DFT results

Task: estimate the rev-vdW-DF2 result for CF2O on the (110) surface of molybdenum (remark: some starts fell apart, so it may be short-lived).
Answer: shortest interfacial O–Mo bond, adsorbate O to surface Mo 2.22 angstrom, shortest interfacial C–Mo bond, adsorbate C to surface Mo 2.28 angstrom, length of the O–C bond in the adsorbed state 1.44 angstrom and longest C–F bond in the adsorbed species 1.40 angstrom